DFT results

Within r²SCAN, CuCo2VZr2 (P2_1/m) is found to have a mean atomic volume of 14.5 Å3/atom. Within GGA-PBEsol, AgAu3 (Pmm2) is found to have a mean atomic volume of 16.9 Å3/atom. Within GFN1-xTB (tight binding), ordered Sn0.5Si0.125Ge0.375 (R3m) is found to have a mean atomic volume of 28.2 Å3/atom. Pt3Fe5 (I-4m2) (under 6 GPa) was studied in MEAM (force field), where its mean atomic volume equals 12.7 Å3/atom. AgPd6Hf (Cmmm) (ordered, space group P4/mmm) was studied in r²SCAN, where its mean atomic volume equals 15.7 Å3/atom. Within MACE-MPA-0 (machine-learned potential), Mg2SiS4 (P-3m1) is found to have a mean atomic volume of 20.4 Å3/atom. Co6FeNi (Cmmm) was studied in GGA-PBEsol, where its mean atomic volume equals 10.5 Å3/atom. Within GGA-PBEsol, Pb3S2Te (P-3m1) (ordering with P3m1 symmetry, 33% of pairs unlike) is found to have a mean atomic volume of 28.0 Å3/atom. PtTiGe (P4/nmm) ((001) plane strained biaxially by +1.5%) was studied in GGA-PBEsol, where its mean atomic volume equals 18.4 Å3/atom. Within PET-OMat-S (machine-learned potential), NbRuBa2O6 (I4/mmm) is found to have a mean atomic volume of 13.7 Å3/atom. Ir10VTa (Imm2) ((001) plane strained biaxially by +1.2%) was studied in GGA-PBEsol, where its mean atomic volume equals 14.4 Å3/atom. Within r²SCAN, VBaO3 (Cmmm) is found to have a mean atomic volume of 12.1 Å3/atom.